trigonal rubidium sodium iridium chloride Rb$_{2}$NaIrCl$_{6}$ (11-20) (P-3m1, trigonal), 14.0 Å film / r2SCAN / electron affinity χ: 3.56 eV
tetragonal francium tin iodide Fr$_{2}$SnI$_{4}$ (100) (I4/mmm, tetragonal), 15.3 Å film / r2SCAN / electron affinity χ: 3.35 eV
orthorhombic La$_{2}$OSe$_{2}$ (110) (Cmc2$_{1}$, orthorhombic), 16.1 Å film / PBEsol+D3(BJ) / electron affinity χ: 3.33 eV
(0 1 0) Ge3 S1 Se1 Te1 surface (Cm), 7.9 Å film / HSE06 / electron affinity χ: 3.90 eV
trigonal lithium barium strontium antimonide Li$_{2}$BaSrSb$_{2}$ (11-20) (P-3m1, trigonal), 4.8 Å film / TASK / electron affinity χ: 0.71 eV
monoclinic platinum nickel sulfide PtNiS$_{4}$ (P2/m, monoclinic), free-standing 2D crystal, 1 layer / rev-vdW-DF2 / electron affinity χ: 5.64 eV
monoclinic copper titanium telluride Cu$_{2}$TiTe$_{3}$ (P2$_{1}$/m, monoclinic), free-standing 2D crystal, 1 layer / r2SCAN+D3(BJ) / electron affinity χ: 4.49 eV
orthorhombic intermetallic ScTaCo$_{2}$Bi$_{2}$ (100) (Pmn2$_{1}$, orthorhombic), 8.6 Å film / HLE16 / electron affinity χ: 4.24 eV
triclinic CuAsO$_{2}$ (P-1, triclinic), free-standing 2D crystal, 2 layers / LDA+U / electron affinity χ: 3.39 eV
orthorhombic Mg$_{2}$ZnS$_{2}$Se (110) (Cmc2$_{1}$, orthorhombic), 12.0 Å film / vdW-DF-cx / electron affinity χ: 3.32 eV
orthorhombic indium sulfide In$_{2}$S$_{3}$ (110) (Imm2, orthorhombic), 11.2 Å film / PBEsol+D3(BJ) / electron affinity χ: 4.75 eV
orthorhombic vanadium cobalt nickel silicide VCoNi$_{2}$Si$_{5}$ (100) (Imm2, orthorhombic), 3.8 Å film / r2SCAN+rVV10 / electron affinity χ: 4.58 eV
orthorhombic Cu$_{2}$GeSe$_{2}$Te (010) (Imm2, orthorhombic), 11.9 Å film / r2SCAN / electron affinity χ: 4.45 eV
monoclinic ZnInGeAs$_{3}$ (010) (Cm, monoclinic), 4.1 Å film / r2SCAN / electron affinity χ: 3.85 eV
rutile HfO$_{2}$ (001), 4.8 Å film / HSE06@PBE / electron affinity χ: 1.86 eV; vs measured: HfO2 (phase not stated): electron affinity = 2.5 eV
monoclinic scandium vanadium oxide Sc$_{2}$V$_{2}$O$_{7}$ (010) (C2/m, monoclinic), 13.3 Å film / HISS (remark: doubtful) / electron affinity χ: 2.24 eV
orthorhombic ordered Sn$_{0.25}$Si$_{0.25}$Ge$_{0.5}$ (110) (Imm2, orthorhombic), 11.8 Å film, hydrogen-capped / HSE06 / electron affinity χ: 3.27 eV
monoclinic strontium yttrium silver selenide SrYAgSe$_{3}$ (001) (P2$_{1}$/m, monoclinic), 8.9 Å film / PBEsol / electron affinity χ: 3.69 eV
Rb4Au2O (C2/m), (010) surface, 6.5 Å film / HISS+SOC / electron affinity χ: 1.57 eV
orthorhombic molybdenum bismuth oxide MoBiO$_{4}$ (010) (Pnc2, orthorhombic), 5.4 Å film / r2SCAN / electron affinity χ: 4.29 eV
tetragonal MgSO$_{4}$ (100) (I4$_{1}$/amd, tetragonal), 9.9 Å film / HSE06 / electron affinity χ: 1.74 eV
MgPb2SSe2 (Imm2), (010) surface, 8.8 Å film / HISS / electron affinity χ: 3.28 eV
monoclinic Ga$_{2}$Al$_{2}$NP$_{3}$ (010) (Cm, monoclinic), 5.5 Å film / LDA / electron affinity χ: 4.91 eV
monoclinic tantalum tungsten rhenium sulfide TaWReS$_{6}$ (Cm, monoclinic), free-standing 2D crystal, 1 layer / LDA / electron affinity χ: 4.67 eV